Computed values

(10-10) Y2Ni3Cu surface (P63/mmc), 4.4 Å slab by PET-OMat-S (machine-learned potential) => surface energy 1.2 J/m²
(010) Cd4HgS4Se surface (Imm2), 8.3 Å slab by Stillinger-Weber (force field) => surface energy 0.8 J/m²